Mo (Im-3m), Al-N pair (Al on Mo's site and interstitial N), 108-site supercell, 1.83 Å apart, sharing 4 host neighbours, N beside 5 Mo
functional: r²SCAN
relaxation volume difference ΔΩ_rel (pair minus sum of isolated defects): -2.4 Å³
largest displacement among the host lattice atoms: 0.27 angstrom
QTAIM atomic charge q(Al): 1.63 e
closest Al-Mo contact: 2.61 angstrom
Al off-site displacement: 0.36 angstrom
QTAIM atomic charge q(N): -1.75 e

PO(ads) on Al-terminated CuAl2(001), θ phase
functional: rev-vdW-DF2
net charge of the adsorbed species by Bader analysis: -1.87 e
adsorption-induced work function change at a coverage of one adsorbate per 1.46 nm²: 0.38 eV
highest unscaled harmonic adsorbate frequency ω_max: 744 cm⁻¹

amorphous InGaZnO4 generated with a cooling rate of 270 K/ps, Zn atom (bonded to 4 O; 3.42 Å from the defect) at interstitial H (charge +1; as a hydroxyl; nearest metals Zn at 2.3 Å, In at 2.6 Å, Ga at 2.6 Å, Zn at 2.7 Å and In at 3.0 Å)
functional: LAK on r2SCAN geometries
remark: such values missed their lab check; a learned potential made the glass
⁶⁷Zn C_Q: -22.7 MHz

HCOOH* → COOH* + H* on Rh(211)
functional: harmonic transition-state theory on rev-vdW-DF2
remark: this method missed its lab check on barriers
log10 kf(200 °C) in s⁻¹: 11.5
log10 kf(300 °C) in s⁻¹: 11.7
log10 kf(400 °C) in s⁻¹: 11.8
log10 of the reverse rate coefficient in s⁻¹ per surface site at 300 °C, for unit coverages of the reacting species: 6.4
log10 of the reaction probability per gas-surface collision at 300 °C: 0.0

(100) facet of HfF4, reaction HfH3* + F* + SiH4(g) → HfH4* + SiH3F(g) at a top Hf atom (originally bonded to 6 F), 1.52 nm² cell
functional: ωB97M-V//r2SCAN+rVV10
remark: not checked against measurements
reaction energy of the ligand's uptake: 0.99 eV

AlMe2Cl adsorbed on Si(100)-(2×1), with one NH2 and one H on each dimer, and every NH2 on the same side of the row, coverage 0.85 per nm², intact
functional: RPBE-D3//r2SCAN+rVV10
remark: not checked against measurements; counts from the monomer, though the vapour can be largely dimers
E_slab+ads − E_slab − E_ads,free: -1.45 eV

Ba-doped tetragonal (P42/nmc) ZrO2 with Ba on 3.12% of cation sites and compensating vacancies on 1.56% of O sites, clamped to the polar phase's (111) plane at -2% biaxial strain, in its own lowest orientation, one quasi-random Zr31BaO63 cell
functional: r²SCAN
remark: the same calculation in r2SCAN+rVV10 missed its lab check; the tetragonal cell is distorted, and is tetragonal only on average
εr^S (static, mean): 37.5
out-of-plane static permittivity at fixed strain, fourfold axis about 55° from the film normal: 40.2
smallest principal component of the clamped static dielectric tensor: 18.7
intermediate principal clamped static permittivity ε^S: 40.8
highest principal static relative permittivity at constant strain: 52.9

graphite(0001), one impact of a neutral 5 eV Ar atom, incident at 60° from the normal, on a line that passes 1.62 Å from C at the top and 0.99 Å from C at the top, slab at 0 K, depths below the host's highest atom, negative above it
functional: r2SCAN molecular dynamics
remark: the total energy wasn't well conserved; one trajectory, not a mean
increase in potential energy at t = 1.3 fs: -0.03 eV
increase in potential energy at t = 15.6 fs: 0.01 eV
increase in potential energy at t = 28.6 fs: 0.14 eV
increase in potential energy at t = 41.6 fs: 0.48 eV
increase in potential energy at t = 57.2 fs: 0.96 eV
increase in potential energy at t = 72.8 fs: 1.01 eV

Ge-Si bond-breaking step in wet etching of SiGe (modeled by the Ge(SiH3)(OH)2-SiH3 cluster) by liquid water, 3 further explicit waters, in pure water, associative path
functional: PBE0-D3(BJ)/SMD//B3LYP-D4
remark: this method missed its lab check; in ωB97M-V/SMD it lies below a neighboring minimum, so is no barrier from that side
ΔG(separated reactants → TS1) for Ge-O formation with 2 H transfers at 25 °C: 90.7 kJ mol⁻¹
ΔG(separated reactants → TS3) at 25 °C with 2 H transfers in TS3: 137.0 kJ mol⁻¹

Si2H6(ads) on TiSi2(111) (C54 phase, Si-terminated, precovered with CH3CH(CH3)O at 4.4 × 10¹⁴ cm⁻²), 1.36 nm² cell
functional: optB88-vdW//rev-vdW-DF2
remark: the same calculation in rev-vdW-DF2 missed its lab check on clean surfaces; the surface itself rearranges; the layer rearranges into a lower form than its reference; an adsorbed state may be short-lived; the search may have missed a lower arrangement of the layer
chemisorption or physisorption energy (negative if bound): -0.35 eV

clean (110) surface of RuAl, surface Al atom (bonded to 6 Ru and 2 Al, and to F of the adsorbate; level with the adsorbate-free surface's top heavy atom; one of 2 alike) beside reacted CF3 (split into CF (on Ru) and 2 × F (on Al and Ru)), coverage 1.00 per nm²
functional: PBEsol ΔSCF on r2SCAN+rVV10 geometries
remark: its lab check passed, but had no case like this; other products may be lower
XPS chemical shift of Al 2p3/2 from the substrate component: 0.81 eV

gaseous RuMe, name: methylruthenium
functional: ωB97M-V without VV10//ωB97X-D3(BJ)
remark: not checked against measurements
orientationally averaged static electronic polarizability: 9.22 Å³

In-Ga-Zn oxide (amorphous, 2:1:1 metal atomic ratio), O atom (bonded to 1 In and 2 Ga at 1.83 to 2.27 Å), defect-free, quenched sample 5
functional: LAK on r2SCAN geometries
remark: such values missed their lab check; a learned potential made the glass
oxygen-17 quadrupolar coupling C_Q: 3.83 MHz

adlayer of RuCp on Ru/Si-terminated CsCl-type RuSi(110), 0.97 nm² cell
functional: r2SCAN+rVV10//rev-vdW-DF2
remark: not checked against measurements; at best metastable in rev-vdW-DF2; a forced packing, past saturation
mean energy of formation per adsorbate from Ru(s), CH4(g) and H2(g) at 5.1 per nm²: 7.18 eV

W(CO)6 adsorbate on TiN(111) capped with a saturated NH layer in place of the next N layer, coverage 1.08 per nm², intact
functional: r2SCAN+rVV10
remark: an idealized termination
d_min(O_ads···H_surf), nonbonded: 2.44 angstrom

the gas-phase dissociative electron attachment e⁻ + InH(NH3) → InH⁻ + NH3
functional: PBE0-D3(BJ)//ωB97X-D3(BJ)
remark: not checked against measurements
reaction threshold energy from thermochemistry at 0 K: 0.02 eV

bare monoclinic HfO2(001), ordered monolayer of the thiol C12H23F3S (R-SH → RS* + H*, R = 12,12,12-trifluorododecyl, H* on a surface anion)
functional: BEEF-vdW on rev-vdW-DF2 geometries
remark: this kind of calculation missed its lab check; at one density or more, includes a rearrangement of the surface
surface coverage giving the lowest energy per molecule, out of 2.53 and 3.79: 2.53 molecules/nm²

gas-phase dissociation MeNH2⁺ → CH2NH2 + H⁺, parent molecule: methylamine
functional: ωB97M-V//ωB97X-D3(BJ)
remark: not checked against measurements
ΔE_diss(0 K): 8.43 eV

an isolated pair of neutral Nb and Ir atoms, lowest electronic state found, head-on collision, by centre-of-mass energy
functional: scalar-relativistic ωB97M-V
remark: not checked against measurements
distance of closest approach at 300 eV: 0.948 angstrom
distance of closest approach at 1000 eV: 0.719 angstrom
distance of closest approach at 3000 eV: 0.527 angstrom

the reaction Ta((CH3)3CN)* → Ta(CH3C(CH2)(CH3)N)* + H* on Si-terminated TaSi2(10-12)
functional: RPBE//rev-vdW-DF2
remark: this method puts whole depositions too far uphill
energy of reaction with all species adsorbed separately: -0.02 eV

the gas-phase dissociative ionization e⁻ + W(NtBu)(NMe2) → W(NMe2)⁺ + NtBu + 2 e⁻
functional: r2SCAN-D4//ωB97X-D3(BJ)
remark: not checked against measurements; a ground state's spin is unsure
reaction threshold energy from thermochemistry at 0 K: 11.55 eV

bare, distorted (100) surface of cubic TaN, Cl atom (bonded to Al) of intact adsorbed AlCl3, coverage 0.65 per nm²
functional: r2SCAN on r2SCAN+rVV10 geometries
remark: the thin slab distorts; the surface is metastable, as it has a lower form
Q_Bader of Cl (ground state): -0.82 e
Bader charge on Cl in the core-hole state, including the charge of the hole: -0.05 e
increase in the adsorbate's Bader electron population with the core hole (an overestimate of the charge transfer): 0.36

aqueous conversion of [In(C2H3O2)(H2O)5]²⁺ (octahedral, singlet, ligand bound by 1 carboxyl O) to [In(C2H3O2)(H2O)5]²⁺ (pentagonal bipyramidal, singlet, ligand bound by 2 carboxyl O), ligand, in any protonation state: acetate
functional: r2SCAN-D4/SMD//B3LYP-D4 with no outer waters
remark: not checked against measurements
standard ΔG at 25 °C: 0.1 kJ mol⁻¹

In-Ga-Zn oxide (amorphous, 1:3:6 metal atomic ratio), Zn atom (bonded to 3 O; to 4 O without the defect; 1.81 Å from the defect) at an O vacancy holding one H (charge -1; as H on metal; the missing O was bonded to 1 Ga and 2 Zn; nearest metals Ga at 1.5 Å, Zn at 1.7 Å, Zn at 1.8 Å, Zn at 2.7 Å and Ga at 3.3 Å)
functional: HSE06 on r2SCAN geometries
remark: such values missed their lab check; a learned potential made the glass; metals trap two of the electrons, and in HSE06 such forms are almost never as stable as charge +1
⁶⁷Zn C_Q: -35.4 MHz